{"formula": "stannite Ag2CdGeSe4(100) surface", "case": "d_slab = 14.7 Å", "xc": "HSE06 hybrid DFT", "calculated band gap [eV]": 1.26}
{"formula": "MnSn4TeSe4", "sg": "I4/m", "xc": "GGA-PBEsol", "calculated band gap [eV]": 0.00}
{"formula": "Ag6AsPS6", "sg": "R3", "xc": "HSE06 hybrid DFT", "calculated band gap [eV]": 2.00}
{"formula": "Ge2 Lu1 Sc1", "sg": "#6", "xc": "HSE06 hybrid DFT", "calculated band gap [eV]": 0.00}
{"formula": "Cu1 Pt1 Sb1(010) surface", "sg": "#64", "case": "d_slab = 12.0 Å", "xc": "r2SCAN+D3(BJ)", "calculated band gap [eV]": 0.00}
{"formula": "Nb7Mo", "sg": "I4/mmm", "case": "(100) surface, 6.9 Å film", "xc": "GGA-PBEsol", "calculated band gap [eV]": 0.00}
{"formula": "Ga2 Nb1 V2(001) surface", "sg": "#12", "case": "d_slab = 4.8 Å", "xc": "HSE06 hybrid DFT", "calculated band gap [eV]": 0.00}
{"formula": "Cd2 Hg1 O3(11-20) surface", "sg": "#166", "case": "d_slab = 5.1 Å", "xc": "GGA-PBEsol", "calculated band gap [eV]": 0.41}
{"formula": "Be1 Mg1 Se2(110) surface", "sg": "#122", "case": "d_slab = 10.0 Å", "xc": "MS1", "calculated band gap [eV]": 3.44}
{"formula": "La1 N2", "sg": "#15", "xc": "HSE06 hybrid DFT", "calculated band gap [eV]": 0.00}
{"formula": "N6 O1 P4", "sg": "#58", "xc": "HSE06 hybrid DFT", "calculated band gap [eV]": 6.04}
{"formula": "Mo2 N4 Ru1 Ti1(11-20) surface", "sg": "#164", "case": "d_slab = 4.3 Å", "xc": "HSE06 hybrid DFT", "calculated band gap [eV]": 0.00}
{"formula": "ordered Mg0.5Zn0.5Pb3S4", "sg": "#2", "xc": "SOGGA11-X", "calculated band gap [eV]": 2.67}
{"formula": "Ni5Cu", "sg": "P4/mmm", "case": "(110) surface, 3.5 Å film", "xc": "HSE06 hybrid DFT", "calculated band gap [eV]": 0.00}
{"formula": "Mg4Pt2Ag5Pd", "sg": "Cm", "xc": "HISS", "calculated band gap [eV]": 0.00}
{"formula": "In5As2Sb3", "sg": "R-3m", "case": "(11-20) surface, 8.2 Å film", "xc": "HSE06 hybrid DFT", "calculated band gap [eV]": 0.00, "experimental value": "bulk InAs0.4Sb0.6 (alloy, F-43m): optical gap 0.1 eV (298 K, approximate composition of gap minimum; may be raised by Moss-Burstein shift, optical absorption)"}